Within HSE06@PBE, a 2D sheet of Si3H is found to have a CBM depth below vacuum of 3.5 eV.
The (11-20) surface of ferroelectric LiTaO3 in R3c (5.2 Å film) was studied in revPBE, where its CBM depth below vacuum equals 2.1 eV.
A sheet of Ga6Te3Se2S was studied in PBE+D3(BJ) (remark: doubtful), where its CBM depth below vacuum equals 4.4 eV.
Within LDA, the (11-20) surface of Hg2ZnS2Se in P3m1 (8.3 Å film) is found to have a CBM depth below vacuum of 5.0 eV.
A (0 0 1)-oriented surface of orthorhombic perovskite sodium magnesium fluoride (5.4 Å film) was studied in HSE06@PBE, where its CBM depth below vacuum equals 1.8 eV.
Within rVV10, a 2D sheet of ordered InSe0.5S0.5 in R3m (2 layers) (remark: doubtful) is found to have a CBM depth below vacuum of 5.1 eV.
Within PBEsol, a (1 0 0)-oriented surface of Al3PSb2 in Imm2 (8.4 Å film) is found to have a CBM depth below vacuum of 4.3 eV.
A 2D sheet of BiI3-type ferric chloride (2 layers) was studied in r²SCAN+rVV10 (remark: not the ground state), where its CBM depth below vacuum equals 6.6 eV.